First-principles data

We ran r²SCAN on a free-standing (111) slab, 3.07 nm thick, of cubic scandium trialuminide in Pm-3m, no. 221 (13 atomic layers, with 3.5 N atoms/nm² adsorbed in an ordered layer on the top face) (remark: not checked against measurements) and found that its adsorption energy per N atom relative to ½ N2 (negative = bound, no ZPE) is -1.40 eV.

We ran r²SCAN on a free-standing (110) slab, 1.05 nm thick, of cubic rhodium aluminide in Pm-3m, no. 221 (5 atomic layers, with 8 N atoms/nm² adsorbed in an ordered layer on the top face) (remark: not checked against measurements; magnetic here, unlike the bulk, perhaps spuriously; the adsorbed layer is unstable against desorbing as molecules) and found that its adsorption energy per N atom relative to ½ N2 (negative = bound, no ZPE) is 0.62 eV.

We ran RPBE on rescaled r2SCAN geometries on a free-standing (111) slab, 0.69 nm thick, of cubic aluminium in Fm-3m, no. 225 (3 atomic layers, with 7.3 N atoms/nm² adsorbed in an ordered layer on the top face) (remark: not checked against measurements) and found that its adsorption energy per N atom relative to ½ N2 (negative = bound, no ZPE) is -0.81 eV.

We ran PBEsol on rescaled r2SCAN geometries on a free-standing (100) slab, 0.75 nm thick, of cubic ruthenium monoaluminide in Pm-3m, no. 221 (5 atomic layers, both faces Al-terminated, with 5.6 N atoms/nm² adsorbed in an ordered layer on the top face) (remark: not checked against measurements) and found that its adsorption energy per N atom relative to ½ N2 (negative = bound, no ZPE) is -0.07 eV.

When a free-standing (110) slab, 0.67 nm thick, of cubic wolfram in Im-3m, no. 229 (3 atomic layers, with 7 N atoms/nm² adsorbed in an ordered layer on the top face) is calculated with r²SCAN (remark: not checked against measurements), the adsorption energy per N atom relative to ½ N2 (negative = bound, no ZPE) is -1.81 eV.

We ran PBEsol on rescaled r2SCAN geometries on a free-standing 1.07 nm thick (001) film of TiSi2 in Fddd (with a the shortest axis and c the longest, 5 atomic layers, with 5.1 N atoms/nm² adsorbed in an ordered layer on the top face) (remark: not checked against measurements) and found that its adsorption energy per N atom relative to ½ N2 (negative = bound, no ZPE) is -1.50 eV.

We ran PBEsol on rescaled r2SCAN geometries on a free-standing (111) slab, 1.76 nm thick, of cubic elemental rhodium in Fm-3m, no. 225 (8 atomic layers, with 8 N atoms/nm² adsorbed in an ordered layer on the top face) (remark: not checked against measurements; for the clean film: the relaxation wasn't fully converged) and found that its adsorption energy per N atom relative to ½ N2 (negative = bound, no ZPE) is -0.18 eV.

When a free-standing (100) slab, 0.77 nm thick, of cubic iridium in Fm-3m, no. 225 (4 atomic layers, with 6.7 N atoms/nm² adsorbed in an ordered layer on the top face) is calculated with PBEsol on rescaled r2SCAN geometries (remark: not checked against measurements), the adsorption energy per N atom relative to ½ N2 (negative = bound, no ZPE) is -0.42 eV.